CO2 (Fddd) by PBEsol -> computed electronic band gap 5.37 eV
TaReMoP₃ (Amm2, No. 38) by PET-OMat-S (machine-learned potential) (remark: without LO-TO splitting) -> ω_max(Γ) 426 cm-1
MnPtNiGe (F4̄3m, No. 216) by MACE-MPA-0 (machine-learned potential) -> lowest Γ-point phonon frequency excluding acoustic modes (imaginary reported as negative) 99.81 cm-1
ordered Sn₀.₅Ge₀.₅O₂ (P2/c, No. 13), ε_biax = -1% in the (001) plane by WC -> total energy per atom referenced to zero strain 2.235 meV per atom, half-trace of the in-plane stress tensor (compression negative) -3.435 GPa
MoN (I4/mmm, No. 139) by PBE+D3(BJ) -> enthalpy of formation -0.19 eV/atom [experiment: MoN (phase not stated): formation enthalpy -70 kJ/mol, or -0.363 eV/atom]
cinnabar-type HgTe, ε_biax = +2.25% in the (0001) plane by r2SCAN -> total energy per atom referenced to zero strain 2.067 meV per atom, half-trace of the in-plane stress tensor (compression negative) 0.413 GPa
In₂NAs (R3m, No. 160) by PBE (remark: doubtful) -> average v_F 3.627 10⁵ m/s
ordered W₀.₇₅Mo₀.₂₅Te₂ (Pmm2, No. 25), (010) biaxial strain, ε_∥ = +3%, ε_⊥ = 0 by PBE -> orientationally averaged effective hole mass (harmonic average) 1.099 m_0